hydroxylated α-cristobalite SiO2(101) (single silanols, 4.9 OH/nm²), band of the O-C stretch of CH3 bonded to O (the 2nd highest in wavenumber of 3 such; one mode per cell) at the reacting site before the step O-Hf(OMe)3* → O-HfH(OMe)2* + H2C=O (earlier: Hf(OMe)4 monomer binds at O-H and loses OMe as MeOH), 1.6 nm² cell by GGA-PBEsol (remark: such values missed their lab check in r2SCAN+rVV10) → vibrational frequency in the harmonic approximation 1104 1/cm